Calculated properties

According to DD-r²SCAN, As on Si's site next to Cl on C's site in 4H-SiC (P63mc) (on the hexagonal site of C and the hexagonal site of Si, net spin 0 μB at charge +2 and 1 μB at charge +1, in a metastable form at charge +2) (remark: depends on the cell's size; such values missed their lab check) has a Franck–Condon shift dFC in charge state +2, from the geometry of charge state +1 of 0.74 eV, a dimensionless Huang–Rhys coupling constant S for the defect relaxing in charge state +2 from its charge +1 geometry of 13, an effective vibrational energy ħΩ of the charge +2 state along the +2/+1 configuration coordinate of 53 meV, a Franck–Condon shift dFC in charge state +1, from the geometry of charge state +2 of 0.43 eV, a dimensionless Huang–Rhys coupling constant S for the defect relaxing in charge state +1 from its charge +2 geometry of 7.8 and an effective vibrational energy ħΩ of the charge +1 state along the +2/+1 configuration coordinate of 47 meV.